formula  space group  system  theory  calculated lowest direct bandgap [eV]  directional harmonic mean hole mass ⟨1/m$_h$*⟩⁻¹ [mₑ]
C$_{11}$H$_{12}$FIN$_4$O$_3$  P1  at 0.5 GPa  HSE06+D3(BJ)  4.011  2.233